Relaxed structures from a DFT study of these cases:
- an O vacancy with 2 N in place of 2 O beside it near the interface of amorphous Al2O3 on amorphous InGa3Zn2O8
- an O vacancy near the interface of amorphous Al2O3 on amorphous InGa3Zn2O8

They can include metastable forms and reference structures, such as a clean host or a free molecule. Learned potentials proposed many of the starting structures, and made any amorphous part.

A periodic cell (Al52Ga30In10N2O155Zn20, charge +5, net moment 1 μB), relaxed in HSE06:
269
Lattice="11 0 0 0 11 0 0 0 25.3497" pbc="T T T"
O 7.902 9.47 0.229
Ga 8.342 4.011 0.319
O 0.326 9.989 0.263
In 2.544 3.964 0.503
O 5.577 7.25 0.632
Zn 7.619 0.412 0.658
Zn 3.702 0.719 0.719
Ga 9.625 9.159 0.919
Ga 5.548 5.288 0.968
Ga 3.506 7.414 0.955
O 9.028 5.527 1.148
O 5.934 3.255 1.224
O 3.707 5.536 1.166
O 1.574 7.795 1.17
In 0.047 6.271 1.253
O 9.002 2.88 1.625
O 3.081 2.342 1.684
Zn 10.934 2.949 1.685
O 3.352 10.141 1.734
O 0.437 1.083 1.77
Zn 1.505 9.74 1.873
O 6.313 0.402 2.126
O 9.04 10.614 2.117
O 0.855 4.518 2.28
O 9.897 7.849 2.296
Ga 6.055 2.119 2.623
O 6.031 5.551 2.782
Zn 8.348 6.433 2.766
O 3.993 7.854 2.752
O 7.28 8.028 3.01
Ga 10.349 0.426 3.11
Zn 8.673 3.639 3.328
Ga 5.664 7.316 3.336
Ga 2.848 2.01 3.44
Ga 3.911 9.882 3.444
In 7.312 10.035 3.358
O 0.408 9.87 3.562
O 0.957 6.757 3.836
O 4.665 2.566 3.861
Zn 4.79 4.598 3.869
Ga 10.735 8.126 3.913
O 7.257 2.428 3.998
Ga 1.293 4.856 4.036
O 2.929 0.361 4.142
Zn 2.819 7.157 4.216
O 9.976 1.831 4.272
O 8.721 5.24 4.309
O 5.485 9.774 4.37
O 1.761 2.968 4.525
O 3.123 5.237 4.665
O 8.545 10.66 4.933
O 3.021 8.894 5.006
Zn 1.659 10.295 5.059
Ga 8.301 1.489 5.237
O 5.254 7.2 5.157
Ga 5.48 2.45 5.554
O 5.894 4.26 5.62
O 9.994 8.004 5.561
Zn 10.707 2.918 5.75
O 0.51 4.707 5.756
Ga 4.711 8.832 5.918
In 7.793 4.941 6.167
O 6.659 1.228 6.257
In 2.447 3.833 6.423
Zn 4.838 5.831 6.39
Zn 10.613 6.283 6.443
O 8.767 2.869 6.497
In 8.903 9.43 6.577
O 0.601 10.322 6.624
O 4.024 2.4 6.723
O 4.516 10.399 6.973
O 6.923 9.053 7.184
O 0.942 2.459 7.322
O 1.085 7.061 7.441
Ga 6.293 10.772 7.382
Zn 1.601 0.648 7.514
O 9.073 5.812 7.491
O 3.592 5.04 7.708
O 4.175 7.957 7.704
Ga 0.744 8.796 7.671
O 6.237 5.929 7.754
O 8.611 0.141 7.96
Zn 2.749 6.707 8.215
Ga 4.366 1.816 8.423
In 7.888 2.117 8.374
O 9.981 8.875 8.38
Ga 3.786 9.685 8.577
O 3.029 0.649 8.829
O 6.003 1.037 8.772
In 6.069 7.728 8.817
O 1.998 9.315 8.873
Ga 0.237 2.644 9.018
Ga 5.342 4.735 8.961
O 6.996 3.842 9.067
Zn 8.614 4.986 9.138
O 9.547 3.149 9.456
O 0.075 0.812 9.554
O 4.339 3.208 9.637
Ga 9.478 10.784 9.596
Ga 9.407 7.787 9.733
O 5.309 9.524 9.653
O 1.376 3.856 9.807
O 7.683 7.292 10.049
O 4.912 6.127 10.156
Zn 1.668 10.897 10.157
Zn 6.228 0.036 10.529
O 8.157 0.829 10.494
O 9.881 6.146 10.484
Ga 2.862 3.197 10.691
O 1.975 6.713 10.791
O 9.776 9.327 10.838
In 0.545 5.226 11.269
O 2.528 9.758 11.366
O 2.368 1.619 11.481
In 9.178 2.427 11.46
Ga 3.692 6.143 11.46
Zn 8.136 6.235 11.697
Ga 1.962 8.204 11.928
O 8.076 4.213 11.972
O 3.077 4.487 12.042
O 5.282 0.302 12.189
O 10.995 3.369 12.155
Zn 3.459 0.013 12.416
O 10.28 0.995 12.633
Ga 9.809 9.007 12.633
Ga 1.037 1.54 12.773
O 3.51 7.455 12.792
O 6.218 5.93 12.908
O 8.349 7.835 12.975
O 0.453 8.154 13.024
Al 7.003 3.51 13.118
O 5.401 2.897 13.282
O 7.781 1.915 13.425
O 0.041 5.547 13.459
O 1.893 0.128 13.632
Ga 6.068 1.036 13.628
Zn 3.647 3.558 13.641
Al 0.122 3.849 13.886
N 6.618 5.322 13.897
O 1.637 2.845 14.09
O 9.603 10.028 14.11
Ga 9.27 0.979 14.234
Ga 7.248 8.61 14.22
O 6.846 10.386 14.335
Al 0.391 6.983 14.397
Al 3.587 7.493 14.557
O 10.044 2.714 14.827
O 4.112 5.797 15.01
O 5.817 7.634 15.008
O 1.973 6.793 15.096
O 3.21 9.2 15.13
Al 1.961 10.543 15.241
O 5.785 1.384 15.498
Al 5.743 5.84 15.613
O 10.289 7.616 15.621
O 3.494 3.477 15.682
Al 2.59 5.258 15.837
Al 9.825 9.466 15.779
N 0.864 4.242 15.864
O 8.772 0.288 16.004
Al 1.931 2.652 15.961
O 8.097 8.529 16.033
Al 6.729 10.957 16.068
O 2.392 1 16.169
O 8.986 5.134 16.245
O 0.532 9.988 16.152
Al 4.97 2.705 16.35
Al 9.955 3.639 16.351
O 5.972 4.182 16.375
Al 8.932 6.905 16.537
O 5.595 9.753 16.577
Al 3.973 9.293 16.721
O 8.304 2.822 16.898
O 6.945 6.397 16.937
Al 6.302 8.159 16.852
Al 7.542 4.394 17.153
O 4.353 7.634 17.177
Al 8.445 1.222 17.516
O 2.749 5.397 17.594
O 2.916 10.179 17.687
O 7.057 0.244 17.85
O 4.462 1.974 17.865
O 1.756 2.683 17.898
Al 1.146 9.703 17.884
Al 2.813 0.984 18.07
O 10.412 3.473 18.123
O 1.578 7.964 18.123
Al 3.073 7.03 18.239
O 9.195 6.885 18.365
O 10.438 9.209 18.421
Al 1.542 4.427 18.49
O 6.892 8.394 18.5
O 0.303 5.693 18.598
O 1.093 0.365 18.67
O 9.644 0.941 18.698
Al 0.153 1.935 18.733
O 7.88 4.859 18.813
Al 7.386 6.708 18.867
Al 10.979 7.473 18.889
Al 9.692 4.973 18.988
Al 6.556 10.116 19.274
Al 4.995 1.797 19.547
Al 9.626 10.331 19.528
O 4.922 9.437 19.721
O 3.438 0.896 19.867
O 3.635 6.852 19.868
O 6.109 6.344 20.025
O 5.986 3.107 20.245
O 2.107 4.362 20.186
O 8.087 9.991 20.195
O 6.145 0.688 20.254
O 0.663 2.055 20.391
O 2.058 9.706 20.508
Al 1.14 0.266 20.586
O 0.2 7.492 20.64
Al 5.155 7.866 20.647
O 9.862 4.869 20.706
Al 6.049 4.768 20.83
Al 3.758 10.231 20.808
O 10.538 10.568 20.943
Al 3.056 5.659 21
Al 1.506 3.161 21.384
Al 6.806 1.785 21.57
O 4.4 4.704 21.582
Al 0.128 5.926 21.631
Al 1.719 8.251 21.572
O 6.478 8.465 21.641
O 3.721 8.469 21.827
Al 7.707 9.623 21.905
O 8.427 2.523 21.978
O 1.875 6.446 22
O 7.264 5.021 22.121
Al 8.94 4.394 22.188
O 1.247 0.438 22.342
O 4.098 0.039 22.435
O 2.829 2.549 22.377
O 0.554 4.168 22.421
O 7.077 0.184 22.637
Al 10.726 10.329 22.715
Al 4.269 3.453 22.813
O 9.815 6.091 22.829
O 9.198 9.182 22.784
O 5.767 2.54 22.852
O 0.877 8.911 23.045
Al 2.691 0.899 23.113
O 5.074 6.543 23.275
Al 6.641 5.941 23.52
Al 4.322 8.076 23.454
Al 5.525 10.916 23.519
Al 8.893 1.912 23.597
Al 9.324 7.589 23.603
O 10.15 0.691 23.919
O 9.398 3.726 23.961
Al 0.171 4.082 24.117
O 7.671 7.233 24.11
O 5.505 9.261 24.129
O 4.195 3.574 24.537
O 2.989 8.122 24.597
O 2.257 0.627 24.748
O 7.648 2.022 24.847
Al 5.841 2.66 24.803
O 6.73 4.71 24.848
Al 1.168 8.468 24.789
O 5.236 0.952 24.897
O 1.036 5.28 25.009
O 10.386 7.788 24.998
O 0.664 2.704 25.095
Al 6.665 8.325 25.105
Al 0.564 0.848 25.278

A periodic cell (Al52Ga30In10N2O155Zn20, charge +6), relaxed in HSE06:
269
Lattice="11 0 0 0 11 0 0 0 25.3497" pbc="T T T"
O 7.868 9.455 0.215
Ga 8.327 3.979 0.298
O 0.312 9.967 0.265
In 2.516 3.931 0.522
O 5.569 7.203 0.639
Zn 7.557 0.391 0.66
Zn 3.696 0.752 0.757
Ga 3.486 7.351 0.942
Ga 9.592 9.157 0.895
Ga 5.53 5.242 0.977
O 8.978 5.509 1.128
O 5.896 3.237 1.235
O 3.687 5.495 1.177
In 10.998 6.253 1.232
O 1.553 7.776 1.168
O 8.998 2.863 1.611
Zn 10.927 2.938 1.681
O 0.406 1.073 1.758
O 3.033 2.34 1.766
Zn 1.492 9.68 1.867
O 3.217 10.413 2.043
O 8.995 10.599 2.105
O 6.278 0.406 2.161
O 0.802 4.525 2.29
O 9.838 7.829 2.26
Ga 6.038 2.129 2.652
Zn 8.271 6.435 2.717
O 3.957 7.892 2.706
O 5.997 5.535 2.794
O 7.221 8.036 3.011
Ga 10.302 0.428 3.075
Zn 8.678 3.668 3.287
Ga 5.604 7.312 3.299
In 7.275 10.033 3.373
Ga 2.802 1.985 3.519
O 0.336 9.845 3.53
Ga 3.854 10.025 3.666
O 0.915 6.771 3.837
O 4.638 2.55 3.904
Zn 4.752 4.607 3.902
Ga 10.648 8.092 3.878
O 7.261 2.476 3.989
Ga 1.241 4.872 4.044
Zn 2.793 7.163 4.147
O 9.982 1.821 4.258
O 8.715 5.271 4.26
O 5.471 9.816 4.466
O 2.854 0.476 4.577
O 1.72 3.007 4.556
O 3.08 5.256 4.654
O 8.517 10.678 4.931
O 3.001 8.878 5.011
Zn 1.469 10.109 5.039
O 5.232 7.17 5.142
Ga 8.307 1.518 5.204
Ga 5.448 2.472 5.59
O 9.981 8.07 5.554
Zn 10.799 2.848 5.742
O 5.885 4.263 5.67
O 0.462 4.738 5.776
Ga 4.699 8.771 5.947
In 7.84 4.927 6.113
O 6.654 1.258 6.238
Zn 10.64 6.366 6.45
O 8.784 2.891 6.467
In 2.399 3.955 6.463
Zn 4.868 5.84 6.457
In 8.896 9.465 6.592
Zn 2.464 0.807 6.793
O 3.973 2.35 6.782
O 0.964 10.468 6.8
O 4.455 10.403 6.95
O 6.918 9.106 7.214
O 1.095 2.398 7.26
Ga 6.237 10.806 7.309
O 9.066 5.875 7.446
O 1.115 7.183 7.394
O 3.561 5.096 7.726
O 4.246 7.965 7.707
O 6.263 5.916 7.82
Ga 0.87 8.924 7.753
O 8.75 0.185 7.909
Zn 2.744 6.77 8.213
In 7.953 2.103 8.331
O 10.057 8.937 8.379
Ga 4.421 1.86 8.534
Ga 3.842 9.697 8.616
O 6.049 1.036 8.746
O 3.131 0.608 8.816
In 6.125 7.746 8.847
Ga 0.377 2.526 8.933
Ga 5.511 4.755 9.091
Zn 8.781 4.935 9.06
O 2.136 9.135 9.075
O 7.129 3.824 9.165
O 9.676 3.118 9.361
Ga 9.539 10.76 9.567
O 4.425 3.275 9.69
Ga 9.472 7.791 9.699
O 5.329 9.513 9.714
O 0.074 0.852 9.76
O 1.43 3.839 9.784
O 7.75 7.327 10.047
Zn 1.716 10.884 9.977
O 5.033 6.137 10.268
O 8.161 0.788 10.426
O 9.941 6.12 10.409
Zn 6.268 0.035 10.532
Ga 2.92 3.273 10.723
O 1.993 6.734 10.78
O 9.804 9.308 10.825
In 0.587 5.202 11.219
In 9.207 2.373 11.322
O 2.439 1.679 11.442
Ga 3.703 6.21 11.454
Zn 8.195 6.198 11.633
O 2.153 9.976 11.602
Ga 1.929 8.26 11.879
O 8.297 4.164 12.017
O 0.126 3.254 12.136
O 3.108 4.549 12.085
O 5.254 0.38 12.163
Zn 3.425 0.129 12.391
Ga 0.94 1.44 12.475
O 10.198 0.937 12.551
Ga 9.801 8.996 12.614
O 3.512 7.551 12.748
O 6.559 6.015 13.041
O 8.343 7.836 12.961
O 0.431 8.123 12.998
Al 7.189 3.504 13.163
O 5.528 3.02 13.29
O 7.784 1.838 13.385
O 10.905 5.548 13.386
Ga 6.061 1.063 13.613
O 1.898 0.531 13.745
Zn 3.903 3.884 13.723
Al 10.889 3.857 13.776
N 6.695 5.229 13.96
O 9.631 10.018 14.097
Ga 9.24 0.924 14.192
Ga 7.202 8.59 14.181
O 6.828 10.371 14.299
Al 0.356 6.96 14.352
O 1.433 3.341 14.472
Al 3.589 7.52 14.518
O 9.91 2.732 14.759
O 4.096 5.731 14.897
O 1.965 6.77 15.023
O 5.745 7.621 14.978
O 3.147 9.252 15.075
Al 1.913 10.621 15.211
O 5.788 1.369 15.48
Al 5.727 5.818 15.588
O 10.278 7.598 15.606
O 3.536 3.432 15.687
N 0.917 4.15 15.731
Al 2.553 5.257 15.805
Al 9.813 9.452 15.768
O 8.76 0.263 15.988
O 8.065 8.507 15.994
Al 6.723 10.927 16.04
Al 2.01 2.642 16.119
O 0.519 10.002 16.136
O 8.969 5.111 16.207
O 2.393 0.981 16.256
Al 9.909 3.592 16.324
Al 4.993 2.666 16.378
O 5.941 4.173 16.402
Al 8.911 6.89 16.514
O 5.563 9.739 16.539
Al 3.932 9.301 16.666
Al 6.271 8.147 16.825
O 8.266 2.796 16.887
O 6.929 6.388 16.905
Al 7.522 4.379 17.144
O 4.291 7.617 17.089
Al 8.429 1.193 17.508
O 2.731 5.401 17.559
O 2.916 10.125 17.726
O 7.045 0.205 17.828
O 4.466 1.929 17.882
Al 1.128 9.692 17.872
O 1.77 2.705 17.954
Al 2.829 0.917 18.125
O 10.39 3.438 18.076
O 1.544 7.944 18.101
Al 3.053 7.036 18.219
O 9.181 6.875 18.337
O 10.421 9.201 18.407
Al 1.567 4.444 18.521
O 6.853 8.372 18.475
O 0.288 5.663 18.584
O 1.089 0.356 18.678
O 9.628 0.923 18.695
Al 0.136 1.923 18.743
O 7.875 4.848 18.793
Al 7.373 6.694 18.852
Al 10.954 7.454 18.873
Al 9.684 4.935 18.975
Al 6.545 10.1 19.265
Al 9.61 10.312 19.528
Al 4.995 1.778 19.567
O 4.918 9.425 19.735
O 3.626 6.837 19.844
O 3.442 0.872 19.896
O 6.102 6.324 20.017
O 6.159 0.673 20.25
O 2.11 4.364 20.206
O 8.072 9.948 20.188
O 5.974 3.093 20.258
O 0.649 2.045 20.4
O 2.042 9.694 20.52
Al 1.122 0.252 20.603
O 0.182 7.469 20.624
Al 5.152 7.849 20.642
O 9.852 4.834 20.694
Al 6.035 4.754 20.836
Al 3.746 10.199 20.831
O 10.518 10.556 20.947
Al 3.057 5.665 21.012
Al 1.501 3.149 21.391
Al 6.796 1.763 21.584
O 4.39 4.694 21.597
Al 0.115 5.904 21.622
Al 1.689 8.236 21.566
O 6.464 8.431 21.658
O 3.709 8.441 21.824
Al 7.688 9.599 21.905
O 8.413 2.501 21.986
O 1.858 6.442 21.999
O 7.25 5 22.124
Al 8.927 4.373 22.183
O 1.229 0.421 22.361
O 2.817 2.524 22.383
O 0.549 4.16 22.419
O 4.083 0.011 22.455
O 7.058 0.158 22.644
Al 10.704 10.311 22.721
Al 4.251 3.434 22.823
O 9.796 6.07 22.813
O 9.18 9.161 22.783
O 5.744 2.511 22.863
O 0.858 8.893 23.043
Al 2.677 0.877 23.132
O 5.049 6.519 23.298
Al 6.618 5.912 23.524
Al 4.305 8.056 23.454
Al 5.511 10.892 23.537
Al 8.881 1.89 23.605
Al 9.301 7.563 23.591
O 10.136 0.67 23.93
O 9.395 3.702 23.959
Al 0.166 4.063 24.113
O 7.654 7.2 24.113
O 5.481 9.235 24.145
O 4.163 3.53 24.551
O 2.977 8.117 24.611
O 2.265 0.594 24.776
Al 5.825 2.643 24.807
O 6.7 4.663 24.839
Al 1.144 8.445 24.782
O 5.234 0.921 24.93
O 7.631 2.008 24.851
O 1.018 5.265 25.014
O 10.365 7.769 24.986
O 0.679 2.686 25.086
Al 6.644 8.29 25.105
Al 0.557 0.826 25.28

A periodic cell (Al52Ga30In10N2O155Zn20, charge +6, net moment 2 μB), relaxed in HSE06:
269
Lattice="11 0 0 0 11 0 0 0 25.3497" pbc="T T T"
O 7.877 9.456 0.216
Ga 8.333 3.987 0.308
O 0.317 9.97 0.27
In 2.517 3.93 0.525
O 5.575 7.201 0.642
Zn 7.565 0.389 0.663
Zn 3.701 0.757 0.759
Ga 3.486 7.349 0.938
Ga 9.597 9.157 0.905
Ga 5.532 5.238 0.974
O 8.983 5.517 1.138
O 5.897 3.234 1.238
O 3.689 5.495 1.177
In 0.004 6.254 1.24
O 1.557 7.779 1.169
O 8.995 2.876 1.628
Zn 10.925 2.943 1.694
O 0.406 1.079 1.764
O 3.035 2.344 1.77
Zn 1.497 9.679 1.873
O 3.215 10.427 2.051
O 9 10.6 2.113
O 6.282 0.403 2.158
O 0.809 4.526 2.299
O 9.847 7.83 2.272
Ga 6.042 2.123 2.653
Zn 8.28 6.441 2.733
O 3.956 7.897 2.694
O 6.002 5.534 2.789
O 7.224 8.046 2.998
Ga 10.307 0.43 3.084
Zn 8.664 3.682 3.305
Ga 5.607 7.315 3.268
In 7.28 10.039 3.383
Ga 2.801 1.987 3.522
O 0.341 9.845 3.536
Ga 3.854 10.045 3.673
O 0.93 6.771 3.837
O 4.641 2.541 3.906
Zn 4.761 4.598 3.897
Ga 10.66 8.089 3.889
O 7.262 2.466 3.993
Ga 1.253 4.876 4.055
Zn 2.807 7.168 4.142
O 9.992 1.821 4.269
O 8.701 5.281 4.286
O 5.473 9.845 4.47
O 2.844 0.483 4.588
O 1.731 3.016 4.564
O 3.098 5.262 4.675
O 8.522 10.68 4.945
O 3.005 8.886 5.003
Zn 1.467 10.106 5.05
O 5.239 7.193 5.113
Ga 8.315 1.523 5.213
Ga 5.45 2.468 5.594
O 10.005 8.069 5.57
O 5.88 4.259 5.662
Zn 10.793 2.863 5.756
O 0.479 4.743 5.79
Ga 4.703 8.782 5.937
In 7.824 4.954 6.149
O 6.663 1.267 6.257
Zn 4.86 5.859 6.405
O 8.789 2.898 6.473
In 2.412 3.948 6.475
Zn 10.652 6.362 6.479
In 8.913 9.468 6.604
Zn 2.454 0.807 6.801
O 3.973 2.344 6.788
O 0.971 10.448 6.817
O 4.46 10.406 6.95
O 6.928 9.107 7.21
O 1.088 2.404 7.276
Ga 6.242 10.803 7.313
O 1.153 7.154 7.408
O 9.081 5.881 7.477
O 3.617 5.079 7.737
O 4.244 7.965 7.685
O 6.276 5.937 7.756
Ga 0.882 8.894 7.761
O 8.749 0.182 7.931
In 7.935 2.109 8.329
Zn 2.776 6.756 8.26
O 10.069 8.909 8.376
Ga 4.417 1.846 8.544
Ga 3.842 9.691 8.608
O 3.126 0.595 8.816
O 6.042 1.023 8.755
In 6.124 7.741 8.827
Ga 0.347 2.54 8.943
Ga 5.426 4.764 8.988
O 7.065 3.837 9.094
Zn 8.719 4.95 9.085
O 2.143 9.121 9.089
O 9.641 3.129 9.381
Ga 9.52 10.777 9.596
O 4.405 3.263 9.693
Ga 9.454 7.779 9.688
O 5.327 9.499 9.705
O 0.061 0.863 9.774
O 1.411 3.844 9.791
O 7.735 7.3 10.042
Zn 1.7 10.882 9.961
O 4.95 6.161 10.161
O 8.139 0.802 10.445
O 9.922 6.123 10.439
Zn 6.256 0.018 10.535
Ga 2.905 3.272 10.725
O 1.981 6.731 10.768
O 9.769 9.307 10.82
In 0.576 5.204 11.226
In 9.179 2.391 11.344
O 2.422 1.681 11.448
Ga 3.704 6.21 11.438
O 2.099 9.99 11.607
Zn 8.205 6.232 11.675
Ga 1.916 8.262 11.853
O 8.215 4.187 12.017
O 0.096 3.251 12.144
O 3.1 4.558 12.079
O 5.242 0.308 12.173
Zn 3.404 0.125 12.381
O 10.171 0.931 12.549
Ga 0.916 1.422 12.466
Ga 9.8 8.997 12.61
O 3.502 7.557 12.728
O 6.287 5.895 12.878
O 8.345 7.825 12.962
O 0.422 8.111 12.983
Al 7.09 3.489 13.123
O 5.463 2.942 13.256
O 7.763 1.857 13.387
O 10.896 5.539 13.39
Ga 6.043 1.037 13.607
O 1.88 0.531 13.747
Zn 3.89 3.882 13.717
Al 10.896 3.849 13.791
N 6.682 5.322 13.892
O 9.631 10.013 14.099
Ga 9.224 0.927 14.195
Ga 7.223 8.591 14.188
Al 0.349 6.956 14.343
O 6.85 10.372 14.299
O 1.451 3.341 14.466
Al 3.568 7.519 14.496
O 9.927 2.713 14.772
O 4.097 5.744 14.899
O 1.959 6.766 15.011
O 5.765 7.617 14.959
O 3.148 9.248 15.069
Al 1.916 10.623 15.212
O 5.793 1.363 15.479
Al 5.73 5.831 15.581
O 10.285 7.598 15.604
O 3.546 3.441 15.691
N 0.929 4.148 15.724
Al 2.558 5.26 15.805
Al 9.822 9.451 15.769
O 8.76 0.265 15.991
O 8.076 8.508 15.999
Al 6.734 10.928 16.041
Al 2.022 2.643 16.117
O 0.525 10.003 16.139
O 8.995 5.106 16.226
O 2.411 0.982 16.253
Al 9.915 3.58 16.331
O 5.969 4.176 16.349
Al 5.005 2.669 16.366
Al 8.921 6.885 16.512
O 5.572 9.734 16.526
Al 3.941 9.296 16.657
Al 6.284 8.147 16.825
O 8.269 2.793 16.895
O 6.936 6.386 16.895
Al 7.534 4.384 17.133
O 4.307 7.615 17.088
Al 8.433 1.191 17.514
O 2.737 5.404 17.559
O 2.928 10.124 17.72
O 7.049 0.2 17.831
O 4.483 1.942 17.879
Al 1.14 9.691 17.873
O 1.781 2.704 17.952
Al 2.844 0.918 18.122
O 10.402 3.433 18.08
O 1.556 7.943 18.101
Al 3.066 7.037 18.22
O 9.187 6.876 18.338
O 10.433 9.2 18.41
Al 1.574 4.443 18.522
O 6.861 8.37 18.476
O 0.294 5.662 18.581
O 1.103 0.355 18.678
O 9.639 0.918 18.695
Al 0.148 1.919 18.743
O 7.878 4.849 18.787
Al 7.382 6.694 18.855
Al 10.963 7.453 18.873
Al 9.689 4.936 18.972
Al 6.553 10.098 19.27
Al 9.619 10.308 19.53
Al 5.011 1.781 19.564
O 4.927 9.424 19.738
O 3.635 6.836 19.846
O 3.459 0.872 19.89
O 6.11 6.325 20.02
O 2.114 4.364 20.208
O 8.08 9.944 20.19
O 6.171 0.675 20.25
O 5.985 3.094 20.261
O 0.66 2.043 20.4
O 2.052 9.695 20.521
Al 1.129 0.251 20.605
O 0.191 7.47 20.624
Al 5.16 7.849 20.645
O 9.856 4.838 20.692
Al 6.042 4.755 20.84
Al 3.756 10.202 20.831
O 10.526 10.556 20.949
Al 3.063 5.665 21.014
Al 1.506 3.149 21.394
Al 6.804 1.764 21.588
O 4.396 4.694 21.598
Al 0.12 5.906 21.622
Al 1.697 8.237 21.569
O 6.471 8.431 21.661
O 3.717 8.44 21.825
Al 7.694 9.599 21.909
O 8.421 2.503 21.991
O 1.864 6.441 22.001
O 7.257 5.002 22.127
Al 8.935 4.375 22.186
O 1.237 0.422 22.363
O 2.822 2.526 22.385
O 0.549 4.159 22.422
O 4.088 0.012 22.456
O 7.062 0.157 22.646
Al 10.71 10.313 22.724
Al 4.257 3.435 22.826
O 9.803 6.073 22.815
O 9.187 9.163 22.786
O 5.752 2.513 22.866
O 0.863 8.894 23.045
Al 2.683 0.878 23.135
O 5.055 6.517 23.301
Al 6.626 5.912 23.529
Al 4.312 8.056 23.456
Al 5.516 10.891 23.539
Al 8.888 1.894 23.612
Al 9.307 7.565 23.596
O 10.144 0.673 23.933
O 9.398 3.707 23.967
Al 0.17 4.066 24.118
O 7.66 7.2 24.116
O 5.488 9.234 24.148
O 4.169 3.532 24.554
O 2.98 8.117 24.609
O 2.268 0.599 24.779
Al 5.832 2.641 24.81
O 6.707 4.663 24.843
Al 1.147 8.447 24.785
O 5.236 0.922 24.929
O 7.638 2.006 24.857
O 1.022 5.268 25.018
O 10.37 7.771 24.991
O 0.68 2.69 25.093
Al 6.652 8.29 25.111
Al 0.561 0.83 25.287
